1. gas-phase reaction SiCl2(C2H4) → SiCl2 + C2H4: a collision-limit estimate on ωB97M-V//PBE0-D3(BJ) (remark: not checked against measurements) log10 of an upper bound on the high-pressure rate constant in s⁻¹ (200 °C) 8.6, log10 of an upper bound on the high-pressure rate constant in s⁻¹ (300 °C) 10.3, log10 of an upper bound on the high-pressure rate constant in s⁻¹ (400 °C) 11.4
2. the gas-phase reaction Rh(thd)(CO)2 → Rh(CO)2 + thd, thd: 2,2,6,6-tetramethyl-3,5-heptanedionato: a collision-limit estimate on PBE0-D3(BJ) (remark: not checked against measurements) log10 of an upper bound on the high-pressure rate constant in s⁻¹ (200 °C) -22.4, log10 of an upper bound on the high-pressure rate constant in s⁻¹ (300 °C) -14.5, log10 of an upper bound on the high-pressure rate constant in s⁻¹ (400 °C) -9.0
3. the gas-phase reaction MoF5I → MoF5 + I: a collision-limit estimate on CCSD(T)//PBE0-D3(BJ) (remark: not checked against measurements) log10 of an upper bound on the high-pressure rate constant in s⁻¹ (200 °C) 11.3, log10 of an upper bound on the high-pressure rate constant in s⁻¹ (300 °C) 12.3, log10 of an upper bound on the high-pressure rate constant in s⁻¹ (400 °C) 13.0
4. gas-phase reaction Ge(iPr-amd)2 → Ge(iPr-amd) + iPr-amd, iPr-amd: N,N'-diisopropylacetamidinato: a collision-limit estimate on ωB97M-V//PBE0-D3(BJ) (remark: not checked against measurements) log10 of an upper bound on the high-pressure rate constant in s⁻¹ (200 °C) -10.3, log10 of an upper bound on the high-pressure rate constant in s⁻¹ (300 °C) -4.6, log10 of an upper bound on the high-pressure rate constant in s⁻¹ (400 °C) -0.6
5. gas-phase reaction P(tBu)Cl2 → PCl2 + tBu: a collision-limit estimate on r2SCAN-D4//PBE0-D3(BJ) (remark: not checked against measurements) log10 of an upper bound on the high-pressure rate constant in s⁻¹ (200 °C) -5.6, log10 of an upper bound on the high-pressure rate constant in s⁻¹ (300 °C) -1.1, log10 of an upper bound on the high-pressure rate constant in s⁻¹ (400 °C) 2.0
6. gas-phase reaction Hf(OMe)4(PMe3) → Hf(OMe)4 + PMe3: a collision-limit estimate on ωB97M-V//PBE0-D3(BJ) (remark: not checked against measurements) log10 of an upper bound on the high-pressure rate constant in s⁻¹ (200 °C) 12.2
7. the gas-phase reaction Ga(Me-amd) → Ga + Me-amd, Me-amd: N,N'-dimethylacetamidinato: a collision-limit estimate on ωB97M-V//PBE0-D3(BJ) (remark: not checked against measurements) log10 of an upper bound on the high-pressure rate constant in s⁻¹ (200 °C) -22.3, log10 of an upper bound on the high-pressure rate constant in s⁻¹ (300 °C) -15.6, log10 of an upper bound on the high-pressure rate constant in s⁻¹ (400 °C) -10.8
8. gas-phase reaction [YCl3]2 → 2 YCl3: a collision-limit estimate on r2SCAN-D4//PBE0-D3(BJ) (remark: not checked against measurements) log10 of an upper bound on the high-pressure rate constant in s⁻¹ (200 °C) -4.4, log10 of an upper bound on the high-pressure rate constant in s⁻¹ (300 °C) -0.4, log10 of an upper bound on the high-pressure rate constant in s⁻¹ (400 °C) 2.4
9. gas-phase reaction VF3 → VF2 + F: a collision-limit estimate on PBE0-D3(BJ) (remark: not checked against measurements) log10 of an upper bound on the high-pressure rate constant in s⁻¹ (200 °C) -37.9, log10 of an upper bound on the high-pressure rate constant in s⁻¹ (300 °C) -28.5, log10 of an upper bound on the high-pressure rate constant in s⁻¹ (400 °C) -21.9
10. gas-phase reaction Si(NMe2)3(NSi2H6) → Si(NMe2)3 + NSi2H6, NSi2H6: disilylamido: a collision-limit estimate on PBE0-D3(BJ) (remark: not checked against measurements) log10 of an upper bound on the high-pressure rate constant in s⁻¹ (200 °C) -31.6, log10 of an upper bound on the high-pressure rate constant in s⁻¹ (300 °C) -22.4, log10 of an upper bound on the high-pressure rate constant in s⁻¹ (400 °C) -16.0
11. the gas-phase reaction Ca(dmp)2 → Ca(dmp) + dmp, dmp: 3-dimethylaminopropyl: a collision-limit estimate on ωB97M(2)//PBE0-D3(BJ) (remark: not checked against measurements) log10 of an upper bound on the high-pressure rate constant in s⁻¹ (200 °C) -9.8, log10 of an upper bound on the high-pressure rate constant in s⁻¹ (300 °C) -4.4, log10 of an upper bound on the high-pressure rate constant in s⁻¹ (400 °C) -0.6
12. gas-phase reaction AuCl(PEt3) → AuCl + PEt3: a collision-limit estimate on CCSD(T)//PBE0-D3(BJ) (remark: not checked against measurements) log10 of an upper bound on the high-pressure rate constant in s⁻¹ (200 °C) -15.3, log10 of an upper bound on the high-pressure rate constant in s⁻¹ (300 °C) -9.4, log10 of an upper bound on the high-pressure rate constant in s⁻¹ (400 °C) -5.2